Computed values

crystal & space group & system & theory & remark & result \\
\hline
nickel adatom on free-standing single-layer 1T-PtS2 & - & - & HSE06 hybrid DFT & the same atoms are lower as another defect; not checked against measurements & binding energy of the free neutral atom to the sheet (positive if bound) 1.84 eV \\
electron-impact fragmentation of RuFCl gas into the cation RuCl⁺ and the atomic anion F⁻ & - & - & CCSD(T)//ωB97X-D3(BJ) & not checked against measurements & thermodynamic threshold (T = 0 K) 9.77 eV \\
amorphous oxide with a metal composition of In:Ga:Zn = 1:2:1 & - & O atom (bonded to 1 In, 1 Ga and 1 Zn; 1.69 Å from the defect) at interstitial H (charge -1; as a hydroxyl; nearest metals Zn at 2.3 Å, Zn at 2.4 Å, Ga at 2.5 Å, In at 2.7 Å and In at 3.0 Å) & LAK on r²SCAN geometries & such values missed their lab check; a learned potential made the glass; metals trap two of the electrons, and in HSE06 such forms are almost never as stable as charge +1 & C_Q(¹⁷O) 5.14 MHz \\
clean Cu(111) & - & reaction Ru(tmm)(CO)3 → Ru(tmm)(CO)2* + CO* (Ru(tmm)(CO)3 = tricarbonyl(trimethylenemethane)ruthenium) at a full inhibitor layer of CF3COOH (bound by CF3COOH → C2O2F3* + ½ H2; 6.1 per nm²), less one molecule per cell,, 1.48 nm² cell, gas at 10 Pa & transition-state theory on rev-vdW-DF2//r²SCAN+rVV10 & not checked against measurements; a surface atom is drawn up, over an unknown barrier; an unconfirmed saddle; the inhibitors move aside, over an unknown barrier; with estimated vibrations & log10(k/s⁻¹) from the adsorbed state at 250 °C -7.4 \\
PO(a) → O(a) + P(a) dissociation step on the Rh(211) facet & - & - & harmonic transition-state theory on optB88-vdW//rev-vdW-DF2 & the same calculation in rev-vdW-DF2 missed its lab check on barriers & 200 °C forward rate constant, log10(k/s⁻¹) 3.1; 300 °C forward rate constant, log10(k/s⁻¹) 4.8; 400 °C forward rate constant, log10(k/s⁻¹) 5.9; log10(k_rev/s⁻¹) at 300 °C, per site at unit coverages 3.8 \\
amorphous In-Ga-Zn oxide (In:Ga:Zn = 1:1:4) & - & O atom (bonded to 1 In, 1 Ga and 1 Zn at 1.83 to 2.11 Å), defect-free, quenched sample 3 & HSE06 on r²SCAN geometries & such values missed their lab check; a learned potential made the glass & C_Q(¹⁷O) 4.90 MHz \\
borosilicate glass with a 4:15 molar ratio of boron to silicon (model composition Si30B8O72) & - & reaction B-O + H2O → B-OH + H-O of one molecule with one B-O bond, at one 1.37 Å bond picked as typical, with the attacked B bonded to 3 O, and the leaving O to 1 B and 1 Si at an angle of 130° to the bond & r²SCAN on r²SCAN+rVV10 geometries & not checked against measurements; the glass is a bond-switching model; other bonds change too & initial-state energy (molecule next to the bond) referenced to the free gas and the bare glass -0.38 eV \\
hydroxylated rutile SnO2(110), with 4.7 terminal OH and 4.7 bridging OH per nm² & - & band of the O-H stretch of hydrogen-bonded OH bonded to two Sn (6 modes per cell), 1.3 nm² cell & DFT (PBEsol) & such values missed their lab check in r2SCAN+rVV10 & intensity-weighted ⟨ν̃_harm⟩ 2478 cm-1 \\
gaseous MnI(CO)2 & - & name: dicarbonyliodomanganese & CCSD(T)//ωB97X-D3(BJ) & not checked against measurements; probably a little low, as the bonds to iodine come out too short & vertical EA 1.20 eV; negative-ion vertical detachment energy 2.23 eV \\
pyridine adsorbed on a free monolayer of WSe2 & - & coverage 0.66 per nm², intact & r²SCAN+rVV10 & - & surface deformation energy 0.00 eV; adsorbate preparation energy 0.00 eV; adsorbate-surface interaction energy E_int at the adsorbed geometry -0.46 eV; nonlocal vdW term of the adsorption energy -0.32 eV \\
amorphous SiO2 with 1.4 free OH groups per square nanometre & - & ligand transfer O* + Htfac → O-H* + tfac* (tfac = trifluoroacetylacetonate), which hands tfac to a top Si atom (originally bonded to 4 O), 1.45 nm² cell & ωB97M-V//r²SCAN+rVV10 & not checked against measurements; one patch of a glass that a learned potential made; the site is in a strained three-membered ring; the surface is metastable, as it has a lower form & energy of adsorption before the reaction step (negative if bound) -0.65 eV; reaction energy (from the separated reactants to the product, in the surface's lowest form found) -1.53 eV \\
aqueous species Ru(H2PO4)2(H2O)4⁺ & - & octahedral, doublet, ligand bound by 2 phosphoryl O, protonated at phosphoryl O ×4; ligand, in any protonation state: phosphate & B3LYP-D4/C-PCM with no outer waters & - & shortest bond length from Ru to the ligand's phosphoryl O 1.996 Å; longest bond length from Ru to the ligand's phosphoryl O 2.022 Å; shortest ruthenium–water bond length 2.065 angstrom; maximum Ru–O(water) bond length 2.096 angstrom \\
aqueous conversion of [Ta(HCO3)(OH)4(H2O)] (distorted octahedral, singlet, ligand bound by 1 O, protonated at O) to [Ta(CO3)(OH)3(H2O)] (octahedral, singlet, ligand bound by 2 O) & - & balanced by liquid water; ligand, in any protonation state: carbonate & PBE0-D3(BJ)/SMD//B3LYP-D4 with no outer waters & not checked against measurements & standard Gibbs energy change at 25 °C -6.0 kJ/mol \\
hydroxylated m-ZrO2(-111) surface (4.5 bridging OH/nm²) & - & reaction O-H* + Hf(NEtMe)4 → O-Hf(NEtMe)3* + HNEtMe (Hf(NEtMe)4 = tetrakis(ethylmethylamido)hafnium), 1.33 nm² cell & rev-vdW-DF2//r²SCAN+rVV10 & not checked against measurements & final-state energy with products adsorbed, relative to reactants at infinite separation -3.88 eV; reaction energy to the fully separated products, referenced to the separated reactants -2.66 eV; product desorption energy 1.22 eV \\
gas-phase dissociation Si(iPr)Cl3⁻ → SiCl3⁻ + iPr & - & - & ωB97M-V//ωB97X-D3(BJ) & not checked against measurements & 0 K dissociation energy 1.01 eV \\
ZB indium phosphide & - & Na_In & DD-RSH-CAM & - & ε(-2/-1) − E_v 0.62 eV; E_c − ε(-2/-1) 0.83 eV \\
alpha-Al2O3 & R-3c & In on Al's site, charge -1, spin 1/2, about C3 symmetry, nucleus: O with 4 Al at 1.80 to 2.03 Å, 4.23 Å from the atom with the most spin, mean of 3 alike & r²SCAN on HSE06 geometries & this charge is never the stable one; the sign means little, as η is near 1 & nuclear quadrupole coupling constant of ¹⁷O -2.18 MHz \\
cubic boron phosphide & - & O_i, neutral, 1e20 defects/cm³ & r²SCAN + T-matrix and Boltzmann transport & this method missed its lab check; rough, as an atom is too loosely held to be harmonic & 200 K lattice thermal conductivity 380 W m⁻¹ K⁻¹; 400 K lattice thermal conductivity 180 W m⁻¹ K⁻¹; 600 K lattice thermal conductivity 124 W m⁻¹ K⁻¹ \\
hydroxylated monoclinic HfO2(-111), with 2.3 terminal OH and 2.3 bridging OH per nm² & - & surface O atom (bonded to 3 Hf, and to Hf of the adsorbate; 1.3 Å below the adsorbate-free surface's top heavy atom) beside the adsorbed product of the step O-H* + Hf(OiPr)4 → O-Hf(OiPr)3* + iPrOH, coverage 0.76 per nm² & r²SCAN ΔSCF on r²SCAN+rVV10 geometries & its lab check passed, but had no case like this; the product may have lower forms & binding energy E_b of the oxygen 1s level with respect to the vacuum level of the surface without adsorbates (calibrated to one measured line) 535.21 eV; ΔE_B(O 1s) relative to the substrate line 0.01 eV; O 1s CLS in the initial-state approximation, relative to the substrate peak -0.09 eV; final-state component of the O 1s CLS (referenced to the substrate line) 0.10 eV \\
interstitial Mo in amorphous Ti37Al27C36 & - & relaxed from the largest voids, mean over sites & r2SCAN meta-GGA & a learned potential made the glass & magnetic moment on Mo at its relaxed site 0.0 μ_B; nearest-neighbor distance of Mo in the relaxed structure 2.24 angstrom \\
reaction Al(CH3)(Cp)* → Al(Cp)* + CH3* on Al/Ir-terminated IrAl(110) & - & - & harmonic transition-state theory on optB88-vdW//rev-vdW-DF2 & the same calculation in rev-vdW-DF2 missed its lab check on barriers & 200 °C forward rate constant, log10(k/s⁻¹) -2.6; 300 °C forward rate constant, log10(k/s⁻¹) 0.1; 400 °C forward rate constant, log10(k/s⁻¹) 2.0; log10(k_rev/s⁻¹) at 300 °C, per site at unit coverages 1.1 \\
rutile TiO2 supercell (8 formula units) containing 1 oxygen vacancy and 2 Al substituting for Ti & - & lowest arrangement found, stress-free & HSE06 on r²SCAN+rVV10 geometries & not checked against measurements; a lower form of the rutile cell exists & energy relative to 0.75 rutile TiO2 + 0.125 corundum Al2O3 205.4 meV per formula unit \\
reaction Mo(CH2CHCH2)Cp(CO)2(g) + 1/8 (CH3)3CNH2(g) → Mo(s) + 11/4 CH3CCH(g) + 1/8 CH3CN(g) + 2 CO(g) & - & - & ωB97M(2) with measured sublimation enthalpies & the same calculation in ωB97M-V missed its lab check & ΔH(298 K) of reaction 5.11 eV \\
ScF3 bulk & Pm-3m & etch reaction ScF3(s) + PMe3(g) → ScF3(PMe3)(g) & r²SCAN+rVV10 & - & overall energy of reaction per atom etched 2.39 eV \\